| formula | symmetry | system | experimental value | functional | remark | result |
|---|---|---|---|---|---|---|
| AgCd₂O₄Tl | P4/mmm | - | - | r2SCAN | - | cell volume per atom 13.4 Å^3/atom |
| C₂Cr₂GeMn₄Si | Amm2 | - | - | r2SCAN | - | formation energy from the elements -0.11 eV atom⁻¹ |
| AlCuPY | P4/nmm | - | - | r2SCAN+rVV10 | - | cell volume per atom 18.1 Å^3/atom |
| CO2 | P42/mnm | - | CO2 (I, Pa-3): bulk modulus 6.1 GPa | r2SCAN | - | compression modulus 7 GPa |
| Fe₂PdRh | I4/mmm | - | - | r2SCAN | - | volumetric mass density 9.81 g/cm3; signed distance to the hull of all other phases (positive above) 83 meV atom⁻¹; atomisation energy per atom 4.83 eV atom⁻¹; DOS at the Fermi level 0.80 per eV per atom |
| Mo₃Te₅ | C2/m | - | - | r2SCAN+rVV10 | - | formation energy from the elements -0.26 eV atom⁻¹ |
| Y2ReFe3 | P63/mmc | - | - | r2SCAN | - | volumetric mass density 8.50 g/cm3; signed distance to the hull of all other phases (positive above) 100 meV atom⁻¹; atomisation energy per atom 4.93 eV atom⁻¹; DOS at the Fermi level 0.93 per eV per atom |
| (111) Co₃H₃Mn₄O₁₆Si surface | P1 | - | - | r2SCAN+rVV10 | may be polar | surface energy σ 1.51 J m⁻² |
| (301) S₃Sn₂Tl₂ surface | I2₁3 | - | - | r2SCAN+rVV10 | perhaps lowered by a distortion | surface energy σ 0.29 J m⁻² |
| CoPt₂W | I4/mmm | - | - | revTPSS | - | formation energy from the elements -0.17 eV atom⁻¹ |
| α-AgVO3 | C2/c | - | - | G0W0 with the Bethe-Salpeter equation (from r2SCAN) | - | calculated optical energy gap from BSE on top of G0W0 2.75 eV; G0W0-BSE energy of the first direct exciton 2.76 eV; calculated binding energy of the exciton associated with the optical gap 0.52 eV |
| SrAlO2F | P-421m | - | - | r2SCAN | - | cell volume per atom 14.9 Å^3/atom |
| rhombohedral perovskite Br₃CsGe | - | - | - | r2SCAN+rVV10 | - | cell volume per atom 34.8 Å^3/atom |
| (0001) BC₃N surface | R3̄m | alternative termination | - | r2SCAN | - | surface energy σ 0.07 J m⁻² |
| FeO₄ScZn | P4₁22 | - | - | r2SCAN+U | - | calculated E_g^dir 2.50 eV |
| MnS₆SiW | Pm | - | - | r2SCAN+rVV10 | the magnetic order is undecided | magnetic moment 0.00 μ_B/atom |
| AlFeGaInO₆ | P3m1 | - | - | r2SCAN+U | - | formation energy from the elements -2.22 eV atom⁻¹ |
| Fe3V2O8 | Cmc21 | - | - | r2SCAN+U | - | modulus of rigidity 63 GPa; Young's modulus 167 GPa |
| B₂LaRh₃ | P6/mmm | - | - | r2SCAN | - | magnetic moment 0.00 μ_B/atom |
| Ni₂Se₃ | Pmmn | - | - | r2SCAN+rVV10 | - | formation energy from the elements -0.25 eV atom⁻¹ |
| Mg2ZrO4 | P4122 | - | - | r2SCAN | - | calculated electronic band gap 5.19 eV |
| O₆SiTi₃ | P2₁2₁2₁ | - | - | r2SCAN+U | - | volumetric mass density 3.94 g/cm3; signed distance to the hull of all other phases (positive above) 69 meV atom⁻¹ |
| P₂PtTi₃ | Imm2 | - | - | r2SCAN+rVV10 | - | cell volume per atom 14.4 Å^3/atom |
| C₆LaMn₃Th₂ | Amm2 | - | - | PBEsol | the magnetic order is undecided | maximum local magnetic moment 1.50 μ_B; saturation magnetic polarisation J_s 0.00 T; abs((N_↑ − N_↓)/(N_↑ + N_↓)) at E_F 0.00 %; lowest energy among non-FM spin configurations, referenced to FM -6 meV per magnetic atom |
| Bi2Se3 | C2/m | - | - | G₀W₀@HSE06 with spin-orbit coupling | - | signed inversion gap at the G0W0 level (negative when bands are inverted) 0.90 eV; G0W0 class margin 0.90 eV |
| BiS₇Ta₂ | P2₁/m | - | - | r2SCAN+rVV10 | - | formation energy from the elements -0.81 eV atom⁻¹ |
| As₂AuPaTh₂ | P3̄m1 | NM calculation | - | r2SCAN+rVV10 | - | cell volume per atom 26.3 Å^3/atom |
| Li5AsO | Ama2 | - | - | r2SCAN+rVV10 | - | modulus of rigidity 35 GPa; Young's modulus 83 GPa |
| AlSi5B23 | P1 | - | - | r2SCAN+rVV10 | - | formation energy from the elements -0.03 eV atom⁻¹ |
| Sn4Si | P-6m2 | - | - | r2SCAN | - | magnetic moment 0.00 μ_B/atom |
| Br₂CdCl₃ | P1 | - | - | r2SCAN | - | r2SCAN-calculated ε_inf 3.87 |
| Fe6Zn | R-3m | - | - | r2SCAN | - | cell volume per atom 12.0 Å^3/atom |